Simulation summary

With r2SCAN+rVV10, we obtain for Cs8Au4HCl3 in R-3m a heat of formation of -1.00 eV/atom. Calculations on Fe2CoPt3 in Cmmm with r²SCAN yield a heat of formation of -0.28 eV/atom. With r2SCAN+rVV10, we obtain for C₂H₁₀Li₂N₂O₈S₂ in #15 a heat of formation of -1.07 eV/atom. Calculations on Pd₆Cu₅Sb in #65 with r²SCAN yield a heat of formation of -0.23 eV/atom. With r2SCAN+rVV10, we obtain for RhIrCl6 in C2 a heat of formation of -0.85 eV/atom. Calculations on Nb₅Mo₄Rh in #123 with r²SCAN yield a heat of formation of -0.18 eV/atom. With r²SCAN, we obtain for Ca2Rh3PdSb4 in P-4m2 a heat of formation of -0.74 eV/atom. Calculations on tricalcium tellurate in #146 with r²SCAN yield a heat of formation of -2.59 eV/atom. With r²SCAN, we obtain for CaFe₂Ga in #51 a heat of formation of -0.13 eV/atom. With r2SCAN+rVV10, we obtain for SbSe₂ in #63 a heat of formation of -0.15 eV/atom. With r²SCAN, we obtain for TiCrGaC in #164 a heat of formation of -0.46 eV/atom. With r²SCAN, we obtain for VPd₁₂Au₃ in #123 a heat of formation of -0.13 eV/atom. Calculations on Cs₃LiSc₂Cl₉ in #164 with r2SCAN+rVV10 yield a heat of formation of -2.42 eV/atom. With r²SCAN, we obtain for Zr₃NiIr₂In₂Al in #38 a heat of formation of -0.78 eV/atom. With r²SCAN, we obtain for MnRh₂Ir in #139 a heat of formation of -0.24 eV/atom. Calculations on calcium monocarbide in #12 with r2SCAN+rVV10 yield a heat of formation of -0.12 eV/atom. Calculations on Ba₂Y₃S₆ in #12 with r2SCAN+rVV10 yield a heat of formation of -2.42 eV/atom. Calculations on La₃Fe₂Si₄ in #12 with r²SCAN yield a heat of formation of -0.57 eV/atom. Calculations on Ni₉Al₂Te in #123 with r²SCAN yield a heat of formation of -0.25 eV/atom. With r2SCAN+rVV10, we obtain for SrPdAgSb2 in I-4m2 a heat of formation of -0.63 eV/atom. With r²SCAN, we obtain for SrNiPtAl5 in Imm2 a heat of formation of -0.69 eV/atom. With r²SCAN, we obtain for lead sulphate in #62 a heat of formation of -1.55 eV/atom. Measurements on PbSO4 (Pnma) find a formation enthalpy of -919.94 kJ/mol (anglesite, 298 K). Calculations on BaLaN₄ in #5 with r²SCAN yield a heat of formation of -0.83 eV/atom. Calculations on KIn(SeO₃)₂ in #62 with r²SCAN yield a heat of formation of -1.38 eV/atom. Calculations on Co₄B₃ in #15 with r²SCAN yield a heat of formation of -0.17 eV/atom. With r²SCAN, we obtain for Ca3Al2Sn4 in C2/m a heat of formation of -0.48 eV/atom. Calculations on ZrIrGa₄ in #63 with r²SCAN yield a heat of formation of -0.49 eV/atom. Calculations on CoHf₆N₄ in #63 with r²SCAN yield a heat of formation of -1.50 eV/atom. With r2SCAN+U, we obtain for MnAlF5 in Cmcm a heat of formation of -3.47 eV/atom. Calculations on Na₂HgMnBr₆ in #146 with r2SCAN+U+rVV10 yield a heat of formation of -1.21 eV/atom. With r2SCAN+rVV10, we obtain for KNaTl₂I₄ in #10 a heat of formation of -1.13 eV/atom. Calculations on Na₂FeGeF₆ in #1 with r2SCAN+U yield a heat of formation of -2.54 eV/atom.